r2SCAN+SOC run on trigonal ZnHg5S2Te4 (P3m1, No. 156) finished: E_form = -0.3 eV atom⁻¹
DFT-PBEsol run on monoclinic LiNaH4O2BrI (Pm, No. 6), at p = 4 GPa finished: wavenumber of the lowest-lying optical phonon at the Brillouin zone centre (negative if imaginary) = 72.84 cm-1, mean high-frequency relative permittivity = 3.236, long-wavelength refractive index n_∞ averaged over polarisation directions = 1.799
PET-MAD-S 1.6 (machine-learned potential) run on AgHg2InS4 (I-42m), +3% uniaxial strain along [001], other dimensions held finished: wavenumber of the lowest-lying optical phonon at the Brillouin zone centre (negative if imaginary) = 21.33 cm-1
LAK run on tetragonal Bi2Mg2RbK (P4mm, No. 99) finished: E_form = -0.5 eV atom⁻¹
DFT-r2SCAN run on MgZr3Au2NiAl2 (Amm2) finished: crystallographic density D_x = 8.200 g cm⁻³, average nearest-neighbour interatomic distance = 2.638 Å, lattice constant a = 4.098 Å, b-axis lattice constant = 11.67 Å, c-axis lattice parameter = 6.813 Å, ⟨d⟩ from the Au site to its 9 NNs = 2.825 Å
DFT-r2SCAN run on In2Ga2S5Se (C2), -4.5% uniaxial strain along [100] finished: volume = 21 A^3/atom
HSE12s run on rhombohedral Ga5PBi2Sb2 (R3m, No. 160) finished: DOS near E_F (about ±0.2 eV) = 0.034 states/eV per atom
DFT-HSE06 run on triclinic Zr2Hf4Mg3 (P-1, No. 2) finished: volume = 23 A^3/atom